Simulation summary

At the hybrid DFT (HSE06) level, BeSn2ZnTe4 (beryllium tin zinc telluride) (No. 12) shows a near-Fermi-level density of states (DOS, window half-width ≈ 0.2 eV) of 0.146 states/eV per atom.
At the r2SCAN-L level, PtNiCoAl3 intermetallic (No. 99) shows a near-Fermi-level density of states (DOS, window half-width ≈ 0.2 eV) of 0.486 states/eV per atom.
According to DFT (r2SCAN), TiMo5Pt2 intermetallic (No. 115) has a near-Fermi-level density of states (DOS, window half-width ≈ 0.2 eV) of 1.047 states/eV per atom.
According to DFT (PBEsol), WRu4Al3 intermetallic (No. 139) has a near-Fermi-level density of states (DOS, window half-width ≈ 0.2 eV) of 0.342 states/eV per atom.
According to hybrid DFT (HSE06), PdNiSi2 (palladium nickel silicide) (No. 31) (on the lattice of CoNiSi2) has a near-Fermi-level density of states (DOS, window half-width ≈ 0.2 eV) of 0.194 states/eV per atom.
At the WC level, Ti3Ir2CoAl3 intermetallic (No. 189) shows a near-Fermi-level density of states (DOS, window half-width ≈ 0.2 eV) of 0.512 states/eV per atom, a spin polarisation near the Fermi level of 16.75 % and a maximum local spin moment of 0.399 μB.
According to OFR2, CaNbP (calcium niobium phosphide) (No. 129) has a near-Fermi-level density of states (DOS, window half-width ≈ 0.2 eV) of 0.781 states/eV per atom.
At the mBEEF level, LaIrGa3 intermetallic (No. 107) shows a near-Fermi-level density of states (DOS, window half-width ≈ 0.2 eV) of 0.567 states/eV per atom.
At the DFT (LDA) level, Ba2Sr2Pd intermetallic (No. 123) (remark: doubtful: the cell isn't fully relaxed) shows a near-Fermi-level density of states (DOS, window half-width ≈ 0.2 eV) of 0.886 states/eV per atom.
According to mBEEF, Zr2RuIn intermetallic (No. 123) (on the lattice of Zr2FeIn) (remark: doubtful: it relaxed to a cell whose proportions differ from the given one's by over 8%) has a near-Fermi-level density of states (DOS, window half-width ≈ 0.2 eV) of 0.920 states/eV per atom and an average v_F of 2.836 10⁵ m/s.
According to LAK, Y6Al2N (yttrium aluminum nitride) (No. 225) has a near-Fermi-level density of states (DOS, window half-width ≈ 0.2 eV) of 0.877 states/eV per atom.
According to DFT (PBEsol), MoNi2Al intermetallic (No. 123) (+4.5% shear strain between [110] and [001]) has a near-Fermi-level density of states (DOS, window half-width ≈ 0.2 eV) of 0.769 states/eV per atom, an average v_F of 3.839 10⁵ m/s, a strain-induced change in total energy of 12.15 meV per atom and a shear stress τ of 7.120 GPa.
At the MS2 level, V5Fe intermetallic (No. 123) (on the lattice of Ta5Fe) (remark: doubtful) shows a near-Fermi-level density of states (DOS, window half-width ≈ 0.2 eV) of 1.090 states/eV per atom, a spin polarisation near the Fermi level of -12.34 % and a maximum local spin moment of 2.759 μB.
At the vdW-DF2 level, Sc3S4 (scandium sulfide) (No. 139) shows a near-Fermi-level density of states (DOS, window half-width ≈ 0.2 eV) of 0.338 states/eV per atom.
At the DFT (r2SCAN) level, TiGaO3 (titanium gallium oxide) (No. 148) shows a near-Fermi-level density of states (DOS, window half-width ≈ 0.2 eV) of 0.400 states/eV per atom, a spin polarisation near the Fermi level of 100 % and a maximum local spin moment of 0.722 μB.
At the hybrid DFT (HSE06) level, MgAu2Al intermetallic (No. 225) shows a near-Fermi-level density of states (DOS, window half-width ≈ 0.2 eV) of 0.211 states/eV per atom and an average v_F of 16.13 10⁵ m/s.